Calculated properties

Calculations on randomly distributed Pd_Ru substitutional defects in Ru (No. 194) (12.0 per 100 lattice sites) with PBEsol yield a N(E_F) of 0.84 states/(eV atom).
With r²SCAN, we obtain for an In atom (bonded to 5 O; 3.71 Å from the defect) at interstitial H (charge -1; as H on metal; nearest metals Zn at 1.6 Å, In at 1.9 Å, Ga at 2.8 Å, In at 2.9 Å and Ga at 3.0 Å) in amorphous In-Ga-Zn oxide (In:Ga:Zn = 4:1:1) (remark: not checked against measurements; a learned potential made the glass; usually not the lowest form at this charge; includes a lasting rearrangement of the glass; without the cell's charged background, about 0.2 eV higher per unit of positive charge; with the core hole its sign may differ) an initial-state chemical shift of the In 1s binding energy from its mean in the defect-free film of -0.01 eV and a ΔE_B(In 1s, initial state) with respect to the same site in the defect-free cell of -0.10 eV.
Calculations on the band of the antisymmetric C-H stretch of CH3 bonded to O (4 modes per cell) at the reacting site after the step Si-H* + SiPh(OMe)3 → Si-SiPh(OMe)2* + MeOH on Si(100)-(2×1):H with one H bonded to each Si of every dimer (1.2 nm² cell) with rev-vdW-DF2 (remark: the product may have lower forms) yield an intensity-weighted harmonic frequency ΣI_iω_i/ΣI_i of 2978 1/cm.
With ωB97M-V//ωB97X-D3(BJ), we obtain for the gas-phase ligand exchange Al(C2H5)(CH3)Cl + Zn(C2H5)2 → Al(C2H5)2Cl + Zn(C2H5)(CH3) (remark: not checked against measurements) an enthalpy of reaction at 298 K of -3.6 kJ mol⁻¹, a reaction Gibbs free energy (T = 100 °C, p = 1 bar) of -1.2 kJ mol⁻¹, a reaction Gibbs free energy (T = 200 °C, p = 1 bar) of -0.6 kJ mol⁻¹, a reaction Gibbs free energy (T = 300 °C, p = 1 bar) of 0.1 kJ mol⁻¹ and a reaction Gibbs free energy (T = 400 °C, p = 1 bar) of 0.7 kJ mol⁻¹.
Calculations on the reaction SiH3CH3* → SiH2CH3* + H* on Si-terminated tetragonal MoSi2(112) precovered with 4.0 PF3 per nm² (1.24 nm² cell) with harmonic transition-state theory on r²SCAN+rVV10//rev-vdW-DF2 (remark: the same calculation in rev-vdW-DF2 missed its lab check on clean surfaces' barriers; the surface itself rearranges; the layer rearranges into a lower form than its reference; the layer has a lower arrangement that the search missed; counts from the reactant's rearranged layer; the top may be too high, as its layer is in a higher form than the reactant's; the search may have missed a lower arrangement of the layer; only an estimate, as no saddle converged) yield a log10 k_fwd (s⁻¹) at 200 °C of 3.2, a log10 k_fwd (s⁻¹) at 300 °C of 4.8 and a log10 k_fwd (s⁻¹) at 400 °C of 5.9.
With LAK on r²SCAN geometries, we obtain for a Zn atom (bonded to 4 O; 3.92 Å from the defect) at interstitial H (charge -1; as H on metal; nearest metals Zn at 1.6 Å, Zn at 1.8 Å, Ga at 2.9 Å, Zn at 3.2 Å and Zn at 3.3 Å) in gallium zinc oxide (amorphous, 1 Ga per 1 Zn) (remark: such values missed their lab check; a learned potential made the glass; usually not the lowest form at this charge) a C_Q (e²qQ/h) of ⁶⁷Zn of 16.5 MHz.
With HSE06 on r²SCAN geometries, we obtain for an O atom (bonded to 1 In, 2 Ga and 1 Zn at 1.88 to 2.22 Å) in amorphous InGaZnO_x (In/Ga/Zn molar ratio 3/2/1) (defect-free, quenched sample 4) (remark: such values missed their lab check; a learned potential made the glass) a ¹⁷O quadrupole coupling C_Q (eQV_zz/h) of 2.79 MHz.
With r²SCAN on r²SCAN+rVV10 geometries, we obtain for one Kr atom in carbon-doped oxide (SiCOH) with one CH3 per Si (amorphous Si22C22O33H66 model) (at one cell's bottleneck, centred 1.75 Å from the nearest atom of the undisturbed glass, closest contact Kr to H 2.79 Å) (remark: not checked against measurements; the glass is a bond-switching model; the barrier is only a lower bound for its path; one of the path's saddles is unconfirmed, so the barrier may be too low) an energy barrier for permeation from the gas phase to the highest saddle point on the most favourable path through the glass of 0.50 eV and a diffusion barrier (highest point on the lowest-barrier path through the glass, relative to the lowest-energy site) of 0.44 eV.
Calculations on 4-atom Sn cluster on the Ag(111) surface (lowest form found, unreacted with the surface) with PBEsol (remark: the same calculation in r2SCAN+rVV10 missed its lab check) yield an energy released per atom when isolated adatoms aggregate into the cluster (positive if exothermic) of 0.58 eV, a binding energy of one atom to the rest of the adsorbed cluster, relative to an isolated adatom (positive if bound) of 0.80 eV and an energy required to break up into separate 2- and 2-atom clusters on the surface of 0.98 eV.
With ωB97M-V//ωB97X-D3(BJ), we obtain for the reactant complex of the gas-phase protolysis Zr(N(CH3)2)4 + CH3OH → Zr(N(CH3)2)3(CH3O) + HN(CH3)2 (singlet) (remark: not checked against measurements) a relative enthalpy ΔH at 298 K (isolated reactants taken as zero) of -46.0 kJ mol⁻¹.
With r²SCAN, we obtain for Si(La)-Al(La) in hexagonal La2O3 (charge -1, C1 symmetry, local vibrational mode: the 4th highest of 7, mainly a stretch of O-Al) (remark: the structure may be metastable in r2SCAN) a fraction of the mode's kinetic energy on one O atom 1.79 Å from the defect Al atom of 0.51, a KE(defect Al)/KE(mode) of 0.35, a fraction of the mode's kinetic energy on one O atom 1.80 Å from the defect Al atom of 0.04, a fraction of the mode's kinetic energy on one O atom 1.82 Å from the defect Al atom of 0.02 and a tilt of the defect Al atom's oscillation direction away from the c-axis of 89 degrees.
With HSE06, we obtain for Ge(Zr)-C(O) in monoclinic ZrO2 (in its lowest form at each charge) (remark: not checked against measurements) a thermodynamic transition level ε(+4/+2) relative to the valence band maximum at a hydrostatic volumetric strain of -1.5% of 2.565 eV, a thermodynamic transition level ε(+4/+2) relative to the valence band maximum at a hydrostatic volumetric strain of +1.5% of 2.584 eV, a CTL (+4/+2) referenced to the valence band edge, -2% in-plane biaxial strain on (001) of 2.484 eV, a CTL (+4/+2) referenced to the valence band edge, +2% in-plane biaxial strain on (001) of 2.640 eV, a defect level E(+4/+2) − E_v, uniaxially stressed along [100] to -1% strain of 2.532 eV and a defect level E(+4/+2) − E_v, uniaxially stressed along [100] to +1% strain of 2.598 eV.
With ωB97M-V/SMD//B3LYP-D4 with 12 explicit outer waters, we obtain for the aqueous species Ti(C10H14N2O8)(H2O)2²⁺ (dodecahedral, singlet, ligand bound by 2 amine N and 4 carboxyl O, protonated at carboxyl O ×2; ligand, in any protonation state: ethylenediaminetetraacetate) (remark: a species often fell apart among outer waters) an intrinsic atomic orbital charge summed over the explicit outer waters of 0.62 e.
With PBE0-D3(BJ)/SMD//B3LYP-D4, we obtain for the aqueous reaction step H3PO4 + Ga(NH2)2(NH3)(NHGa(NH2)2(NH3)) → P(O)(OH)2(OGa(NH2)2(NH3)) + Ga(NH2)3(NH3) (undissociated molecules at 1 mol/L in pure water, no explicit solvent) (remark: checked against only a few measurements) a ΔG of reaction (25 °C) of -127.7 kJ mol⁻¹.
Calculations on Al0.75Sc0.25N with dual cation substitution by Ca (2.08%) and Si (2.08%) in the layered-hexagonal (h-BN-type) phase, layers held planar (stress-free, one quasi-random Al34Sc12SiCaN48 cell) with LDA (remark: not checked against measurements) yield a ΔE relative to wurtzite of 76.9 meV per formula unit.
With r²SCAN, we obtain for an O atom (bonded to 3 Ga at 1.87 to 1.93 Å) in gallium zinc oxide (amorphous, 5 Ga per 1 Zn) (defect-free, quenched sample 3) (remark: such values missed their lab check; a learned potential made the glass) a ¹⁷O quadrupole coupling C_Q (eQV_zz/h) of 5.59 MHz and a η_Q of 0.36.